Calculated properties

HfZr2S6 (space group P-3m1)
functional: MACE-MPA-0 (machine-learned potential)
heat of formation: -1.3 eV/atom

SnGeC3 (space group Cm)
functional: PBEsol
heat of formation: 1.0 eV/atom

Li2BiNbO6 (space group R-3)
functional: r²SCAN
heat of formation: -2.0 eV/atom

Li2HfMoO6 (space group C2)
functional: r²SCAN
remark: doubtful: it includes the strain energy of another functional's geometry
heat of formation: -2.6 eV/atom

K2In3Ga3 (space group R3m)
functional: PW91
heat of formation: 0.0 eV/atom

Pb2SnTiO6 (space group Pmm2)
functional: PBE
remark: doubtful: it includes the strain energy of another functional's geometry
heat of formation: -1.8 eV/atom

RuPtCu2Al8 (space group C2)
functional: PBEsol
remark: doubtful: it includes the strain energy of another functional's geometry
heat of formation: -0.3 eV/atom

CdIn2S4 (space group Aem2)
functional: PBEsol
heat of formation: -0.6 eV/atom

RuCo3 (space group R-3m)
functional: PBEsol
heat of formation: 0.2 eV/atom

Pb2ZrTiO6 (space group Pmm2)
functional: LDA
heat of formation: -2.7 eV/atom

TiTa (space group R-3m)
functional: r²SCAN
heat of formation: 0.1 eV/atom

Co3PdFe2 (space group P3m1)
functional: revPBE
heat of formation: 0.1 eV/atom